[Ga(C₆H₁₉N₄)(OH)(H₂O)₂]³⁺(aq), octahedral, singlet, ligand bound by 3 amine N, protonated at amine N; ligand, in any protonation state: triethylenetetramine by B3LYP-D4/C-PCM with 12 explicit outer waters => average distance from gallium to the coordinated amino nitrogen 2.125 Å, mean Ga–O(hydroxido) bond length 1.894 Å, average Ga–O_w bond distance 2.060 Å, number of solute–outer water hydrogen bonds with the solute as donor 10, number of hydrogen bonds donated to the solute by outer-shell water molecules 1